First-principles data

[r²SCAN] Ti2VAg [P4/mmm]: formation energy = 0.01 eV/atom
[r²SCAN+rVV10] AuSnS2 [R-3m]: formation energy = -0.22 eV/atom
[r²SCAN] cubic Pd-Pt-Cu-Ga compound PdPtCuGa [F-43m]: formation energy = -0.50 eV/atom
[r²SCAN] orthorhombic La3N2Se [Cmcm]: formation energy = -1.72 eV/atom
[r²SCAN] triclinic Nb-Rh-Ir compound Nb4Rh5Ir [P-1]: formation energy = -0.51 eV/atom
[r²SCAN] monoclinic Cs2Tl2CdF6 (cesium thallium cadmium fluoride) [C2/m]: formation energy = -2.38 eV/atom
[r²SCAN+U] monoclinic Rb2NaPuO4 (rubidium sodium plutonium oxide) [P2/m]: formation energy = -2.33 eV/atom
[r²SCAN] cubic Ti-Au-In compound TiAuIn [F-43m]: formation energy = -0.38 eV/atom
[r²SCAN] rhombohedral VTa8C4S8 [R-3m]: formation energy = -1.09 eV/atom
[r²SCAN] tetragonal Sc-Ni-Cu compound Sc4NiCu3 [P4/mmm]: formation energy = -0.32 eV/atom
[r²SCAN+rVV10] rhombohedral PtY8Te4S3 [R-3m]: formation energy = -1.82 eV/atom
[r²SCAN] MoNi3Pd3 [P63/m]: formation energy = 0.00 eV/atom
[r²SCAN+rVV10] KBiHgS3 [P21/m]: formation energy = -0.65 eV/atom
[r²SCAN+rVV10] trigonal Ba-Sr-Au compound Ba7SrAu3 [P3m1]: formation energy = -0.42 eV/atom
[r²SCAN] orthorhombic Ca-Zn-Ga compound CaZnGa [Pnma]: formation energy = -0.48 eV/atom
[r²SCAN] orthorhombic Sc7Au2Te2 (scandium gold telluride) [Imm2]: formation energy = -0.86 eV/atom